DFT results

| crystal | symmetry | case | functional | remark | surface energy γ [J/m2] |
|---|---|---|---|---|---|
| orthorhombic Ti3Zn2Ga | Cmmm | (100) surface, film thickness 4.0 Å | r2SCAN+SOC | doubtful: it includes the strain energy of another functional's geometry | 1.83 |
| monoclinic Cu2SiTe3 | Cc | (010) surface, film thickness 6.2 Å | LDA | doubtful: it includes the strain energy of another functional's geometry | 0.38 |
| Ta3Ni4 | I4/mmm | (100) surface, 7.8 Å film | r2SCAN+rVV10 | doubtful: it includes the strain energy of another functional's geometry | 3.44 |
| tetragonal strontium selenate | I41/a | (001) surface, film thickness 9.1 Å | r2SCAN | - | 0.48 |
| trigonal thallium nitrite | P3121 | (10-10) surface, film thickness 6.4 Å | PBEsol | - | 0.11 |
| TmAuSn | F-43m | (110) surface, 4.7 Å film | PBEsol | - | 1.01 |
| TiTa2Nb2 | C2/m | (110) surface, 13.0 Å film | PBEsol | - | 2.62 |
| hexagonal CoCuSn2 | P-6m2 | (11-20) surface, film thickness 8.0 Å | r2SCAN | doubtful | 1.04 |
| orthorhombic ScAu3 | Pmmn | (001) surface, film thickness 5.0 Å | r2SCAN | - | 0.94 |
| monoclinic Sc3SiTe2 | C2/m | (010) surface, film thickness 12.0 Å | PBEsol | - | 1.46 |
| PdZrAs2 | P4/nmm | (100) surface, 7.7 Å film | r2SCAN+D3(BJ) | - | 1.64 |
| hexagonal SrIn2N2 | P63/mmc | (11-20) surface, film thickness 7.0 Å | LDA | doubtful: it includes the strain energy of another functional's geometry | 1.28 |
| RhCo2Ni | P3m1 | (11-20) surface, 7.7 Å film | PBEsol | - | 2.71 |
| hexagonal Ti3Co2Cu3 | P-62m | (10-10) surface, film thickness 16.8 Å | PBEsol | - | 2.70 |
| β-platinum dioxide | - | (110) surface, film thickness 12.7 Å | PBEsol | - | 1.28 |
| tetragonal Pt5Ni4Cu | P4/mmm | (110) surface, film thickness 3.8 Å | HSE06 | doubtful: it includes the strain energy of another functional's geometry | 1.96 |
| Sc4Pt2CuZn | R-3m | (11-20) surface, 4.6 Å film | MACE-MPA-0 (machine-learned potential) | - | 1.05 |
| tetragonal Ti3Fe2Al | P4/mmm | (101) surface, film thickness 11.1 Å | PET-OMat-S (machine-learned potential) | - | 2.17 |
| hexagonal SrPtGa | P-6m2 | (11-20) surface, film thickness 8.6 Å | PET-OMAD-S (machine-learned potential) | - | 0.86 |
| Pt2AuZn7 | P3m1 | (11-20) surface, 6.4 Å film | PBEsol | - | 1.02 |
| rhombohedral Hf3RhS6 | R-3 | (11-20) surface, film thickness 6.1 Å | HSE06 | doubtful: it includes the strain energy of another functional's geometry | 0.58 |
| WMo2Ge6 | Immm | (010) surface, 4.1 Å film | optB88-vdW | doubtful: it includes the strain energy of another functional's geometry | 1.30 |
| monoclinic CuBiO2 | C2/m | (010) surface, film thickness 7.2 Å | HSE06 | - | 0.23 |
| cubic BaPdGe | P213 | (001) surface, film thickness 10.1 Å | HISS | doubtful: it includes the strain energy of another functional's geometry | 0.90 |